Simulation summary

Crystal & Symmetry & System & Functional & Remark & Energy of formation [eV per atom] & lab value \\
\hline
Ti$_{5}$Mo$_{3}$ & P4/mmm & - & LDA & doubtful: it includes the strain energy of another functional's geometry & -0.06 & - \\
ordered Ge$_{0.75}$Si$_{0.25}$ & P2$_{1}$/m & - & r2SCAN+rVV10 & doubtful: it includes the strain energy of another functional's geometry & 0.02 & - \\
Cu$_{21}$SiGe$_{2}$ & Immm & - & vdW-DF2 & doubtful: it includes the strain energy of another functional's geometry & 0.17 & - \\
Ba$_{2}$Y$_{2}$Ge$_{2}$O & I4/mmm & - & optB88-vdW & doubtful: it includes the strain energy of another functional's geometry & -1.61 & - \\
HfNb$_{2}$Se$_{6}$ & C2/m & free-standing 2D crystal, 1L & rev-vdW-DF2 & doubtful: it includes the strain energy of another functional's geometry & -0.92 & - \\
Sr$_{2}$Mg$_{2}$Zn$_{3}$AuGa$_{4}$ & Cm & - & MACE-MPA-0 (machine-learned potential) & - & -0.39 & - \\
SrPtPoO6 & P312 & - & HSE06 & - & -1.20 & - \\
TaNbS4 & C2/m & - & MS-PBEl & doubtful: it includes the strain energy of another functional's geometry & -0.97 & - \\
TiRh & Cmcm & - & r²SCAN & - & -0.82 & TiRh (phase not stated): formation enthalpy -143 kJ/mol, or -0.741 eV/atom (calorimetry at 1400 K, high-temperature mixing calorimetry) \\
SnGa$_{4}$S$_{7}$ & Pc & - & r²SCAN & - & -0.78 & - \\
ordered CaAgAl$_{1.5}$Ga$_{1.5}$ & C2 & - & r²SCAN & - & -0.39 & - \\
ordered In$_{0.25}$Ga$_{0.75}$Se & P2/m & - & PBEsol+D3(BJ) & doubtful: it includes the strain energy of another functional's geometry & -0.49 & - \\